At the r2SCAN+rVV10 level, CO/Si(110):H, with each top-layer Si bonded to a single H (undissociated, 0.80 molecules/nm²) shows an E$_{def}$,surf of 0.00 eV, an energy cost of distorting the adsorbate from its free geometry to its adsorbed geometry of 0.00 eV, an interaction energy (E$_{int}$) of the distorted fragments, adsorbate and surface of -0.09 eV, a non-local van der Waals contribution to the adsorption energy of -0.07 eV, a change in zero-point vibrational energy on adsorption of 0.01 eV and a largest harmonic wavenumber of the adsorbed species of 2190 1/cm.
At the r2SCAN+rVV10 level, BF$_{3}$ adsorbate on non-crystalline InGaZnO$_{4}$ with an areal density of 6.9 OH groups per nm² (undissociated, 0.86 molecules/nm²) (remark: partly dissociated, with a bond stretched by over 18%; one small patch, and a learned potential made the glass; the surface is metastable, as it has a lower form; a bond of the surface opens) shows an E$_{def}$,surf of 1.75 eV, an energy cost of distorting the adsorbate from its free geometry to its adsorbed geometry of 2.96 eV, an interaction energy (E$_{int}$) of the distorted fragments, adsorbate and surface of -6.61 eV, a non-local van der Waals contribution to the adsorption energy of -0.24 eV, a change in zero-point vibrational energy on adsorption of 0.03 eV and a largest harmonic wavenumber of the adsorbed species of 1206 1/cm.
According to r2SCAN+rVV10, Ta(NMe2)5 adsorbed on bare NiAl(110) (undissociated, 1.08 molecules/nm²) has an E$_{def}$,surf of 0.01 eV, an energy cost of distorting the adsorbate from its free geometry to its adsorbed geometry of 0.07 eV, an interaction energy (E$_{int}$) of the distorted fragments, adsorbate and surface of -0.94 eV and a non-local van der Waals contribution to the adsorption energy of -0.78 eV.
According to r2SCAN+rVV10, GaEt3 adsorbed on amorphous HfO2 with 6.7 OH per nm² (undissociated, 0.84 molecules/nm²) (remark: one small patch, and a learned potential made the glass) has an E$_{def}$,surf of 0.22 eV, an energy cost of distorting the adsorbate from its free geometry to its adsorbed geometry of 0.33 eV, an interaction energy (E$_{int}$) of the distorted fragments, adsorbate and surface of -2.00 eV and a non-local van der Waals contribution to the adsorption energy of -0.59 eV.